DFT results

LDA run on MoVS4, neutral V-on-Mo antisite in a sheet, 36-atom cell finished: vacuum work function = 6.2 eV
HSEsol+SOC run on CaAu2GaAl, (100) film, about 8 Å thick, with In for the outermost Al finished: calculated band-gap energy = 0.0 eV